Calculations on an O atom (bonded to 2 In, 1 Ga and 1 Zn; 3.26 Å from the defect) at an O vacancy (charge 0; the missing O was bonded to 1 In, 1 Ga and 1 Zn; nearest metals Ga at 1.5 Å, In at 1.9 Å, Zn at 3.0 Å, Zn at 3.4 Å and Zn at 3.7 Å) in a-InGaZnO4 at a low density of 5.24 g/cm³ with r2SCAN (remark: not checked against measurements; a learned potential made the glass; with the core hole its sign may differ) yield an initial-state O 1s binding-energy shift (relative to its element's mean in the defect-free film) of 0.08 eV and an initial-state O 1s binding-energy shift (relative to the same atom without the defect) of -0.13 eV.